First-principles data

At the PET-OMat-S (machine-learned potential) level, PdCuSi3Ge in #160 shows a volume of 16.2 Å³ per atom.
At the DFT-HSE06 level, ordered LuGa0.5Al0.5O3 in #146 shows a calculated band-gap energy of 5.45 eV.